DFT results

Q: What does RPBE ΔSCF on r2SCAN+rVV10 geometries give for a surface Mo atom (bonded to H, O and 10 Mo, and to C of the adsorbate; 1.1 Å below the adsorbate-free surface's top heavy atom) beside reacted imidazole (split into C3H3N2 (on Mo) and H (on Mo)) on O-covered Mo(110) (0.50 ML, threefold sites, 2×1) (coverage 0.89 per nm²) (remark: its lab check passed, but had no case like this; other products may be lower)?
A: The molybdenum 3d5/2 electron binding energy below the Fermi level after calibration against a single experimental peak is 228.02 eV and the Mo 3d5/2 relative binding energy (substrate line set to zero) is 0.12 eV.